Q: What does harmonic transition-state theory on r²SCAN+rVV10//rev-vdW-DF2 give for the reaction Ru(Me-amd)2(CO)2* → Ru(Me-amd)(CO)2* + Me-amd* on Ru(10-11) (Me-amd: N,N'-dimethylacetamidinate) (remark: the same calculation in rev-vdW-DF2 missed its lab check on barriers; a lower path, on which other bonds change too, may exist)?
A: The log10(kf/s⁻¹) at 200 °C is 11.2, the log10(kf/s⁻¹) at 300 °C is 11.5, the log10(kf/s⁻¹) at 400 °C is 11.8, the common logarithm of the rate constant of the back reaction in s⁻¹ per site, at 300 °C and unit coverages is -0.2 and the log10 of the reactive sticking coefficient at 300 °C is 0.0.

Q: What does harmonic transition-state theory on r²SCAN+rVV10//rev-vdW-DF2 give for Mo(acac)3 → Mo(CH3C(O)CC(CH3)O)(acac)2 + H (reactant and products adsorbed on Mo(110)) (acac: acetylacetonate) (remark: the same calculation in rev-vdW-DF2 missed its lab check on barriers)?
A: The log10(kf/s⁻¹) at 200 °C is 5.3, the log10(kf/s⁻¹) at 300 °C is 6.8, the log10(kf/s⁻¹) at 400 °C is 7.9, the common logarithm of the rate constant of the back reaction in s⁻¹ per site, at 300 °C and unit coverages is 3.9 and the log10 of the reactive sticking coefficient at 300 °C is 0.0.